First-principles data

Task: estimate the PBEsol+DMFT result for VIr2Zn (P4/mmm).
Answer: largest lasting moment of a d shell in the paramagnet 0.274 μB, largest instantaneous moment of a d shell 1.814 μB and mass enhancement of the quasiparticles 1.190

Q: What does DFT-PBEsol give for K4SeTe (R-3m) (on the lattice of Rb4SeTe)?
A: The calculated band gap is 1.7 eV.

Q: What does DFT-PBEsol give for Ta4CuAg2 (Cmmm)?
A: The volume is 16 Å³ per atom.

Task: estimate the DFT-PBEsol result for Ba3HfZr2O9 (P-3m1) (strained +3.38% in shear between [0001] and [11-20]) (remark: without LO-TO splitting).
Answer: top optical phonon 793 cm⁻¹

Task: estimate the DFT-r2SCAN result for ZrTi2O6 (Cm) (remark: without LO-TO splitting).
Answer: top optical phonon 807 cm⁻¹

Task: estimate the DFT-r2SCAN result for RbMgSbI6 (P312).
Answer: lattice constant a 7.685 Å, lattice constant c 8.150 Å, density 3.956 g/cm³ and mean distance to the nearest neighbour 3.030 Å

Q: What does DFT-PBEsol give for AsSAt (P21/m)?
A: The elastic Debye temperature is 114.4 K.

Q: What does DFT-r2SCAN give for ordered AlP0.4As0.6 (I-4m2)?
A: The hole mass (harmonic mean over directions) is 0.339 m_e.